Calculated properties

| Crystal | Symmetry | Case | Theory | Remark | Result |
|---|---|---|---|---|---|
| CsZn4P3 | P4/mmm | Ge substituting for P (8-fold site), 1 in 12 | r²SCAN | - | lattice parameter a 4.045 Å; c 10.50 Å; ⟨d⟩ from the doped site to its 8 NNs 2.569 Å; volume change per atom 0.175 % |
| CaMg6Cu6 | P6/mmm | neutral Mg vacancy (12-fold site), 39-atom cell, from the pure elements | GGA-PBEsol | doubtful | formation energy 0.2 eV |